## Tl2Bi2USe6 [C2/m, no. 12]
r2SCAN+rVV10 results
U–Se nearest-neighbor distance: 2.85 Å
Bi–Se nearest-neighbor distance: 2.93 Å
Tl–Se nearest-neighbor distance: 3.25 Å

## Zr2Ni2InBi [I-42d, no. 122]
r2SCAN shifted to the HSE06 gap + SOC results
ordinary-ray index of refraction at a wavelength of 589 nm: 4.59
refractive index for 589 nm light polarised parallel to the c-axis: 4.64